First-principles data

gas-phase reaction SiCl(CH3)3 + C6H5OH → Si(CH3)3(OC6H5) + HCl, second reactant: a molecular model of a phenolic hydroxyl; surface modeled: an oxidised carbon mask, or a resist
functional: ωB97X-D3(BJ)
length of the new silicon–oxygen bond in the first reaction product: 1.67 Å
BO_Mayer(Si–O) of the new bond in product 1: 1.07
Hirshfeld charge q(Si) in the first product: 0.44 e
H-Cl distance (new bond, second product): 1.28 Å
MBO(H–Cl) for the new bond in the second product: 0.99

first transition state in the aqueous cleavage of the Si-O bond of Si(NH2)3-OSiH3 (a cluster model of silicon oxynitride) by OH⁻, 3 further explicit waters, etchant at 1 mol/L, associative path; at this point: Si-O forms and H transfer
functional: B3LYP-D4/C-PCM
internuclear distance of the scissile Si–O bond to the leaving group: 1.695 Å
abs(ν_imag): 138 cm^-1
silicon–oxygen separation along the forming bond: 2.348 Å
bond angle between the attacking and departing groups: 179 °

fourth intermediate in the aqueous cleavage of the Si-O bond of Si(OH)3-OGa(OH)2(H2O) (a cluster model of a silicate of Ga) by HF with H3O⁺, 3 further explicit waters, etchant at 1 mol/L, its parts already together, associative path; at this point: adduct
functional: B3LYP-D4/C-PCM
internuclear distance of the scissile Si–O bond to the leaving group: 1.829 Å
length of the new Si-F bond: 1.713 Å
∠(new ligand–central atom–leaving group): 178 °

first transition state in the aqueous cleavage of the Si-O bond of Si(CH2SiH3)(OH)2-OSiH3 (a cluster model of a low-k film or a silane's monolayer) by OH⁻, 3 further explicit waters, etchant at 1 mol/L, associative path; at this point: Si-O forms
functional: B3LYP-D4/C-PCM
internuclear distance of the scissile Si–O bond to the leaving group: 1.692 Å
abs(ν_imag): 175 cm^-1
silicon–oxygen separation along the forming bond: 2.348 Å
bond angle between the attacking and departing groups: 173 °

second transition state in the aqueous cleavage of the Si-O bond of SiF3-OSi(OH)3 (a cluster model of SiO2) by F⁻ with NH4⁺, 3 further explicit waters, etchant at 1 mol/L, its parts already together, associative path; at this point: Si-O forms
functional: B3LYP-D4/C-PCM
internuclear distance of the scissile Si–O bond to the leaving group: 1.698 Å
abs(ν_imag): 79 cm^-1
silicon–oxygen separation along the forming bond: 2.776 Å
bond angle between the attacking and departing groups: 75 °

the second transition state in the aqueous cleavage of the Si-O bond of Si(OSiH3)2(NH2)-OSiH3 (a cluster model of silicon oxynitride) by acid hydrolysis with H3O⁺, 3 further explicit waters, etchant at 1 mol/L, associative path; at this point: H transfer
functional: B3LYP-D4/C-PCM
internuclear distance of the scissile Si–O bond to the leaving group: 1.645 Å
abs(ν_imag): 534 cm^-1

third transition state in the aqueous cleavage of the Si-O bond of SiF3-OGe(OH)3 (a cluster model of SiGe's oxide) by water (helped by H3PO4), 3 further explicit waters, etchant at 1 mol/L, associative path; at this point: Si-O breaks and H transfer
functional: B3LYP-D4/C-PCM
internuclear distance of the scissile Si–O bond to the leaving group: 1.639 Å
abs(ν_imag): 53 cm^-1

first transition state in the aqueous cleavage of the Si-O bond of Si(OSiH3)2F-OSiH3 (a cluster model of SiO2) by HO2⁻ (keeping its O-O bond), 3 further explicit waters, etchant at 1 mol/L, associative path; at this point: Si-O forms
functional: B3LYP-D4/C-PCM
internuclear distance of the scissile Si–O bond to the leaving group: 1.616 Å
abs(ν_imag): 55 cm^-1
silicon–oxygen separation along the forming bond: 2.533 Å
bond angle between the attacking and departing groups: 78 °

transition state of the gas-phase reaction CH3C(O)OH + SiH(NH2)3 → H2 + Si(NH2)3(OC(O)(CH3)), singlet path; second reactant: a molecular model of a hydride on nitride; surface modeled: silicon nitride
functional: ωB97X-D3(BJ)
interatomic distance R(Si-O) of the incipient bond: 1.94 Å
Mayer bond order of the forming Si-O bond: 0.56

third transition state in the aqueous cleavage of the Si-O bond of Si(OSiH3)2F-OSiH3 (a cluster model of SiO2) by F⁻ with NH4⁺, 3 further explicit waters, etchant at 1 mol/L, its parts already together, associative path; at this point: 3 H transfers
functional: B3LYP-D4/C-PCM
internuclear distance of the scissile Si–O bond to the leaving group: 1.750 Å
abs(ν_imag): 559 cm^-1

the second transition state in the aqueous cleavage of the Si-O bond of Si(CH3)3-OSiH3 (a cluster model of a low-k organosilicate) by NH2OH (by its O), 3 further explicit waters, etchant at 1 mol/L, associative path; at this point: Si-O breaks
functional: B3LYP-D4/C-PCM
internuclear distance of the scissile Si–O bond to the leaving group: 2.620 Å
abs(ν_imag): 75 cm^-1

intermediate in the aqueous cleavage of the Si-O bond of Si(OSiH3)2(CH3)-OSiH3 (a cluster model of a low-k organosilicate) by NH3, 3 further explicit waters, etchant at 1 mol/L, associative path; at this point: adduct
functional: B3LYP-D4/C-PCM
internuclear distance of the scissile Si–O bond to the leaving group: 1.762 Å
length of the new Si-N bond: 2.089 Å
∠(new ligand–central atom–leaving group): 175 °

third intermediate in the aqueous cleavage of the Si-O bond of SiF3-OPO(OH)2 (a cluster model of phosphosilicate glass) by F⁻, 3 further explicit waters, etchant at 1 mol/L, associative path; at this point: adduct
functional: B3LYP-D4/C-PCM
internuclear distance of the scissile Si–O bond to the leaving group: 1.833 Å

third transition state in the aqueous cleavage of the Si-O bond of Si(OH)2F-OSi(OH)3 (a cluster model of SiO2) by HF with acetic acid, 3 further explicit waters, etchant at 1 mol/L, its parts already together, associative path; at this point: Si-O breaks
functional: B3LYP-D4/C-PCM
internuclear distance of the scissile Si–O bond to the leaving group: 2.196 Å
abs(ν_imag): 101 cm^-1

the third transition state in the aqueous cleavage of the Si-O bond of Si(OH)F2-OSiH3 (a cluster model of SiO2) by HF2⁻, 3 further explicit waters, etchant at 1 mol/L, associative path; at this point: H transfer
functional: B3LYP-D4/C-PCM
internuclear distance of the scissile Si–O bond to the leaving group: 1.863 Å
abs(ν_imag): 510 cm^-1

first intermediate in the aqueous cleavage of the Si-O bond of SiF3-OSi(OH)3 (a cluster model of SiO2) by water (helped by HF), 3 further explicit waters, etchant at 1 mol/L, associative path; at this point: adduct
functional: B3LYP-D4/C-PCM
internuclear distance of the scissile Si–O bond to the leaving group: 1.627 Å